compound & functional & remark & log10 of the doping limit in cm⁻³ \\
\hline
CdTe grown at 300 °C (anion share 0.8) with Ag at a doping level of 10^20.7 cm⁻³ & our DFT code (r2SCAN) & in holes, at the solubility limit & 18.48 \\
diamond (C) containing 10^18.5 B atoms/cm³ after growth at 1500 °C & VASP (PBEsol) & in holes, at the solubility limit & 19.70 \\
SnS, doped with 10^19.95 cm⁻³ Na, grown at 700 °C with anion share 1 & HSE (33% exact exchange) defect energies in mass action & in holes, at the solubility limit & 20.23 \\
gallium-doped germanium grown at 800 °C with a dopant concentration of 10^19.92 cm⁻³ & VASP (PBEsol) & in holes, at the solubility limit & 20.90 \\
germanium doped with 10^18 indium atoms/cm³ and 10^19.8 antimony atoms/cm³ at a growth temperature of 900 °C & VASP (PBEsol) & in holes, at the solubility limit & 18.02 \\
WS2 grown at 1100 °C (anion share 0.85) with Nb at a doping level of 10^20.3 cm⁻³ & HSE06 defect energies with mass action & in holes, at the solubility limit & 20.69 \\
CuGaSe2 with Zn impurities at 10^20.4 cm⁻³, obtained under growth conditions of T = 900 °C, anion share 1 and Cu share 1 & HSE (33% exact exchange) defect energies with mass action & in holes, at the solubility limit & 19.96 \\
GaAs grown at 800 °C (anion share 0.55) with Be at a doping level of 10^19.8 cm⁻³ & our DFT code (r2SCAN) & in holes, at the solubility limit & 20.66 \\
germanium doped with 10^20.4 gallium atoms/cm³ and 10^20 tin atoms/cm³ at a growth temperature of 900 °C & our DFT code (r2SCAN) & in holes, at the solubility limit & 20.94 \\
SnSe grown at 450 °C (anion share 1) with Na at a doping level of 10^19 cm⁻³ & VASP (PBEsol with hybrid band edges) & in holes, at the solubility limit & 19.93 \\
ZnTe, doped with 10^17.4 cm⁻³ As, grown at 420 °C with anion share 0.2 & VASP (PBEsol with hybrid band edges) & in holes, at the solubility limit & 17.66 \\
WSe2, doped with 10^18 cm⁻³ Ti, grown at 1100 °C with anion share 0.1 & VASP (PBEsol with hybrid band edges) & in holes, at the solubility limit & 17.47 \\
ZnSe with 40% ZnTe, doped with 10^17 cm⁻³ As, grown at 800 °C with anion share 0 & VASP (PBEsol with hybrid band edges) & in holes, at the solubility limit & 14.11 \\
GaP grown at 800 °C (anion share 0.7) with Zn at a doping level of 10^17.05 cm⁻³ & VASP (PBEsol with hybrid band edges) & in holes, at the solubility limit & 18.88 \\
600 °C-annealed BAs with a BP content of 25% and germanium doping of 10^16.7 cm⁻³ (growth conditions: 825 °C, anion share 0, 10^0 bar hydrogen) & our DFT code (r2SCAN) & in holes, at the solubility limit & 17.96 \\
4H polytype of SiC containing 10^20.7 Al dopant atoms/cm³ after 2000 °C growth in a 10^−1 bar hydrogen ambient with anion share 0.5 followed by annealing at 1200 °C & VASP (PBEsol with hybrid band edges) & hydrogen from H2 or its compound with the anion, whichever gives it the lower chemical potential; in holes, at the solubility limit & 17.29 \\